{"compound": "Al2SnSe", "space_group": "No. 122", "system": "+1% biaxial strain in the (110) plane", "method": "M08-SO", "theoretical smallest direct gap [eV]": 3.360}
{"compound": "GeO2", "space_group": "No. 119", "method": "MN12-SX", "theoretical smallest direct gap [eV]": 5.633, "experiment": "GeO2 (rutile, P42/mnm): band gap 4.68 eV"}